Compound & System & Method & Remark & ¹¹⁵In nuclear quadrupole coupling constant (C_Q) [MHz] \\
\hline
amorphous oxide with a metal composition of In:Ga:Zn = 2:1:3 & In atom (bonded to 6 O; 3.50 Å from the defect) at an O vacancy holding one H (charge -1; as H on metal; the missing O was bonded to 2 In and 2 Zn; nearest metals Zn at 1.5 Å, In at 1.7 Å, Zn at 2.1 Å, In at 2.5 Å and In at 3.5 Å) & LAK on r²SCAN geometries & such values missed their lab check, which had only other elements; a learned potential made the glass; it may ionize in a larger cell; metals trap two of the electrons, and in HSE06 such forms are almost never as stable as charge +1 & 105 \\
a-InGaZnO4 at a low density of 5.53 g/cm³ & In atom (bonded to 5 O; 3.30 Å from the defect) at an O vacancy with one H 2.2 Å away (charge -1; as H on metal; the missing O was bonded to 2 In and 1 Ga; the metals nearest to the vacant site are In at 1.4 Å, In at 1.9 Å, Ga at 2.9 Å, Zn at 3.0 Å and Ga at 3.1 Å) & LAK on r²SCAN geometries & such values missed their lab check, which had only other elements; a learned potential made the glass; it may ionize in a larger cell; metals trap two of the electrons, and in HSE06 such forms are almost never as stable as charge +1; the sign means little, as η is near 1 & 104 \\